DFT results

When a CrCo₂Ge Heusler alloy(1 1 0) slab (4.0 Å slab) is calculated with BEEF-vdW, the density of states within about 0.2 eV of the Fermi level is 1.182 states/eV per atom, the spin polarisation near the Fermi level is 44.09 % and the largest spin moment on one atom is 2.443 μB.
When the (110) surface of Y4IrAg3 [P4/mmm] (4.9 Å film) is calculated with vdW-DF-C09, the density of states within about 0.2 eV of the Fermi level is 0.759 states/eV per atom.
When a (101) slab of Sc₃CuAl₂ (thickness ≈ 12 Å, indexed as {310} in the underlying cubic cell, Mg substituted for the outermost Al) is calculated with r2SCAN meta-GGA, the density of states within about 0.2 eV of the Fermi level is 0.788 states/eV per atom.
When an Ag₃Cu(0001) slab [P6₃/mmc] (9.1 Å slab) is calculated with r2SCAN meta-GGA, the density of states within about 0.2 eV of the Fermi level is 0.193 states/eV per atom.
We ran BEEF-vdW on a (110) slab of ScNi (about 9 Å thick, with platinum in place of the outermost nickel) and found that its density of states within about 0.2 eV of the Fermi level is 0.681 states/eV per atom.
We ran DFT (PBEsol) on an YPtAg(0 1 0) slab [Cmcm] (4.8 Å slab) and found that its density of states within about 0.2 eV of the Fermi level is 0.479 states/eV per atom.
We ran r2SCAN meta-GGA on a La₂PTe(112̄0) slab [R3m] (17.0 Å slab) and found that its density of states within about 0.2 eV of the Fermi level is 0.568 states/eV per atom.
When Cr₂CoB₂ [P4/mbm] is calculated with BEEF-vdW, the density of states within about 0.2 eV of the Fermi level is 0.992 states/eV per atom, the spin polarisation near the Fermi level is -37.94 % and the largest spin moment on one atom is 0.538 μB.
When a B19 WIr(1 1 0) slab (3.5 Å slab) is calculated with DFT (PBEsol), the density of states within about 0.2 eV of the Fermi level is 0.879 states/eV per atom.
We ran r2SCAN+SOC on a RuPtZnAl(1 1 0) slab [F4̄3m] (4.2 Å slab) and found that its density of states within about 0.2 eV of the Fermi level is 0.897 states/eV per atom.
We ran v2-sregTM on a 2D slab of TaWO₄ [Cm] (1L) and found that its density of states within about 0.2 eV of the Fermi level is 0.341 states/eV per atom.
We ran r2SCAN meta-GGA on a Nb₂Mo(0 0 1) slab [I4/mmm] (14.6 Å slab) and found that its density of states within about 0.2 eV of the Fermi level is 0.915 states/eV per atom.
We ran DFT (PBEsol) on a (101̄0) slab of Hf₂AlB₆ (approximately 9 Å in thickness, {11-20}-oriented with respect to the parent hexagonal axes) and found that its density of states within about 0.2 eV of the Fermi level is 0.367 states/eV per atom.
We ran vdW-DF-C09 on the (100) surface of Pd4AuIn [C2/m] (12.6 Å film) and found that its density of states within about 0.2 eV of the Fermi level is 0.507 states/eV per atom.
When the (100) surface of ZrPd5Ag2 [I4/mmm] (8.1 Å film) is calculated with r2SCAN meta-GGA, the density of states within about 0.2 eV of the Fermi level is 0.280 states/eV per atom.
When a (110) slab of ScPt₂In (about 7 Å thick, with tin in place of the outermost indium) is calculated with DFT-LDA (remark: doubtful), the density of states within about 0.2 eV of the Fermi level is 0.469 states/eV per atom.
When a (101) slab of Sr₂Ag (about 10 Å thick, with indium in place of the outermost strontium) is calculated with SOGGA (remark: doubtful), the density of states within about 0.2 eV of the Fermi level is 0.794 states/eV per atom.
When a LaTa₂Fe₃(1 1 0) slab [P4/mmm] (8.6 Å slab) is calculated with HISS, the density of states within about 0.2 eV of the Fermi level is 0.435 states/eV per atom, the spin polarisation near the Fermi level is -2.28 % and the largest spin moment on one atom is 2.778 μB.
Measurements on CoPt (CuAuI type, P4/mmm) find an ordered moment of 1.6 μB (for Co, atomically ordered). We ran DFT-LDA on CoPt [P4/nmm] and found that its density of states within about 0.2 eV of the Fermi level is 1.077 states/eV per atom, its mean Fermi velocity is 3.577 10⁵ m/s, its spin polarisation near the Fermi level is -40.79 % and its largest spin moment on one atom is 1.747 μB.
We ran vdW-DF3-opt2 on a 2D slab of MgZnBi [C2/m] (N = 3 layers) and found that its density of states within about 0.2 eV of the Fermi level is 0.251 states/eV per atom.
We ran PBEsol+D3 on a (0001) film of Ag3Sn (about 7 Å thick) (remark: doubtful) and found that its density of states within about 0.2 eV of the Fermi level is 0.326 states/eV per atom.
We ran HSEsol+SOC on a LaYBi(1 0 0) slab [I4/mmm] (8.9 Å slab) and found that its density of states within about 0.2 eV of the Fermi level is 0.949 states/eV per atom.
When a RhPtPd₄(0 0 1) slab [C2/m] (12.6 Å slab) is calculated with TM, the density of states within about 0.2 eV of the Fermi level is 2.177 states/eV per atom.
We ran r2SCAN+rVV10 on a MgLaPt₄Al₂(112̄0) slab [R3̄m] (10.7 Å slab) and found that its density of states within about 0.2 eV of the Fermi level is 0.390 states/eV per atom.
When La₂Ru₂Ga₂C [C2/m] is calculated with r2SCAN+SOC, the density of states within about 0.2 eV of the Fermi level is 0.470 states/eV per atom.
When the (10-10) surface of Ni2AuIn [P6mm] (10.2 Å film) is calculated with DFT (PBEsol), the density of states within about 0.2 eV of the Fermi level is 0.718 states/eV per atom.
When CoPtSe₄ [C2/m] is calculated with SG4, the density of states within about 0.2 eV of the Fermi level is 0.356 states/eV per atom.
When Sc₃Ga [Pm3̄m] is calculated with MS-PBEl, the density of states within about 0.2 eV of the Fermi level is 1.661 states/eV per atom and the mean Fermi velocity is 2.038 10⁵ m/s.
We ran TASK on the (10-11) surface of Ba2Sr7 [P-3m1] (10.5 Å film) and found that its density of states within about 0.2 eV of the Fermi level is 1.451 states/eV per atom.
When an In₈Sn₃(1 0 0) slab [C2/m] (10.2 Å slab) is calculated with DFT (PBEsol), the density of states within about 0.2 eV of the Fermi level is 0.455 states/eV per atom.
We ran r2SCAN meta-GGA on the (10-10) surface of YZn2Ga [P63/mmc] (3.7 Å film) and found that its density of states within about 0.2 eV of the Fermi level is 0.842 states/eV per atom.
We ran DFT (PBEsol) on Ti₃GaC [P4/mbm] and found that its density of states within about 0.2 eV of the Fermi level is 0.603 states/eV per atom, its shear modulus (Hill average) is 99.31 GPa, its Young's modulus (Hill average) is 248.4 GPa, its elastic constant C11 is 290.6 GPa, its elastic constant C12 is 101.9 GPa and its elastic constant C13 is 99.01 GPa.